Within DFT-PBE, rock-salt GaN (space group Fm-3m) is found to have a calculated min. direct gap of 2.411 eV. As measured, GaN (P63mc) has a band gap of 3.4 eV (bulk). CdAl₂SiO₆ (space group P3̄m1) was studied in HSE06@PBE, where its calculated min. direct gap equals 2.124 eV.